Compound  Symmetry  Method  Result
In₃AlNP₃  Cm  DFT (r2SCAN)  mean In NN distance 2.341 Å; mean Al NN distance 1.876 Å
In4BNP4  Cm  hybrid DFT (HSE06)  mean In NN distance 2.381 Å
InGa2NPAs  P1  DFT (r2SCAN)  mean In NN distance 2.181 Å